{"compound": "perovskite SrTiO3 with 1 In for Ti and 1 Nb for Ti in 4 formula units", "system": "lowest arrangement found, stress-free, space group P1, pseudocubic axes a ≤ b ≤ c", "method": "r²SCAN+rVV10", "remark": "not checked against measurements", "lattice constant a [Å]": 3.964, "lattice constant b [Å]": 3.970, "lattice constant c [Å]": 4.001, "volume per formula unit [Å3]": 62.97, "mean interoctahedral B–X–B bond angle [°]": 165.0, "maximum absolute deviation of the lattice angles α, β, γ from 90° [°]": 0.2}
{"compound": "the gas-phase reaction Ru(chd)(CO)2 + Si(OH)(CH3)(OSiH3)2 → RuH(OSi(CH3)(OSiH3)2)(chd)(CO)2", "system": "second reactant: a molecular model of a silanol beside a methyl; surface modeled: a low-k organosilicate; chd: 1,3-cyclohexadiene", "method": "PW6B95-D3(BJ)//ωB97X-D3(BJ)", "remark": "not checked against measurements; the new group bends back onto the metal, which a surface may not allow", "enthalpy of reaction at 298 K [kJ/mol]": -49.4}
{"compound": "gas-phase DEA reaction IrOCl4 + e⁻ → IrOCl3⁻ + Cl", "method": "r²SCAN-D4//ωB97X-D3(BJ)", "remark": "not checked against measurements; a ground state's spin is unsure", "thermochemical onset at 0 K [eV]": -1.79}
{"compound": "carbon interstitial at the Σ75 asymmetric grain boundary (3 -4 0)/(2 -11 10) in face-centered cubic rhodium, misorientation angle 52.2°", "system": "number 128 of 141 candidate sites, most stable first, ranked by a machine-learned force field, solute areal density 0.92 nm⁻²", "method": "DFT-PBEsol", "remark": "not checked against measurements", "solute energy relative to that at its most favourable site in bulk Rh (negative values indicate a segregation tendency) [eV]": 0.95}